Task: estimate the PET-OMat-S (machine-learned potential) result for the (101̄0) face of SnPbS₂ (P3̄m1, No. 164) (thickness t = 11.9 Å) (remark: doubtful: the cells may differ in a second way, such as a distortion that only some of them made, so their differences needn't come from the stated change).
Answer: E_surf 0.27 J/m2

Q: What does PBEsol give for the (0001) face of SnAg₃ (P6₃/mmc, No. 194) (thickness t = 9.5 Å)?
A: The E_surf is 0.74 J/m2.